With RPBE, we obtain for Ni_Ru substitution at the Σ3 (112)[11̄0] STGB in CsCl-type RuAl (1.15 solute atoms per nm²) (remark: not checked against measurements; the solute's site lies off the boundary plane) a segregation energy at the most favourable site relative to the corresponding bulk RuAl site, negative if bound of -0.01 eV.